First-principles data

HSE06 on r²SCAN geometries gives an O atom (neighbours Ga at 1.84 Å (which has 4 O), Ga at 1.86 Å (4 O), Ga at 1.98 Å (3 O); 2.16 Å from the defect) at an O vacancy (charge 0; the missing O was bonded to 3 Ga; nearest metals Ga at 1.4 Å, Ga at 1.6 Å, Ga at 2.3 Å, Ga at 3.1 Å and Ga at 3.6 Å) in amorphous-phase Ga2O3 (remark: such values missed their lab check; a learned potential made the glass) a ¹⁷O quadrupole coupling constant (C_Q) of 6.50 MHz and a quadrupole asymmetry parameter η of 0.25.

ωB97M-V//r²SCAN+rVV10 predicts that HNMe2 adsorbed on Ge(111), with one H on each top Ge atom (non-dissociative adsorption, θ = 0.80 nm⁻²) (remark: not checked against measurements) has an adsorption energy (negative if bound) of -0.33 eV.

harmonic transition-state theory on optB88-vdW//rev-vdW-DF2 gives (CH3)3CNH2* dissociation to (CH3)3CNH* + H* on I/Mo(110) with 5.3 I atoms/nm² (surface cell area 1.12 nm²) (remark: the same calculation in rev-vdW-DF2 missed its lab check on clean surfaces' barriers; the layer rearranges into a higher form than its reference, and a lower one may exist; may be too fast, as any rise to the separated fragments isn't counted) a log10(kf/s⁻¹) at 200 °C of 3.9, a log10(kf/s⁻¹) at 300 °C of 5.5 and a log10(kf/s⁻¹) at 400 °C of 6.7.

r²SCAN+rVV10//rev-vdW-DF2 predicts that the N2H4* → 2 NH2* step on the Ir(211) surface at an EtCp precoverage of 1.6 per nm² (surface cell area 1.82 nm²) (remark: the same calculation in rev-vdW-DF2 missed its lab check on clean surfaces' barriers) has an ETS − EIS, with the adsorbed reactant as initial state of 0.25 eV and a transition-state energy relative to the separately adsorbed products of 2.88 eV.

DD-r²SCAN predicts that the H-O pair (H_{i}–O_{C}) in 4H-CSi (cubic-like C lattice site (k), N↑ − N↓ = 0 at charge +1 and 1 at charge 0 (moments in μB), local-minimum but not lowest-energy structure at charge +1) (remark: such values missed their lab check) has a FWHM at 0 K of the luminescence from hole capture by a centre of charge 0 of 0.39 eV.

DD-r²SCAN predicts that the Si-S pair (Si_{Al}–S_{N}) in wurtzite AlN (energetically preferred configuration in each charge state) (remark: the pair may not be bound; not checked against measurements) has a lowest principal value of the elastic dipole tensor for q = +2, EF = E_VBM (positive = expansive) of 5.9 eV, a median eigenvalue of Pij for q = +2 and EF = Ev (positive = lattice expansion) of 8.0 eV and a highest principal component of the elastic dipole tensor, P_max (charge state +2, Fermi level at the valence band maximum, positive for expansion of the host) of 23.7 eV.

DFT (PBEsol) gives a Mn_Ni substitutional defect at the Σ9 (221)[1-10] symmetric tilt GB in NiAl (CsCl type) (1 solute atom per 0.74 nm²) (remark: not checked against measurements) a minimum segregation energy over all sites, relative to a substitutional site in bulk NiAl (negative if bound) of -0.38 eV.

DD-PBE0 predicts that F_O in a-InGaZnO4 (O site originally coordinated by three In at 2.05, 2.06 and 2.12 Å, Fermi level at the CBM, relative to ½F2 and ½O2) (remark: a learned potential made the glass; not checked against measurements; one site in one model) has a formation energy at charge +1 of -0.52 eV.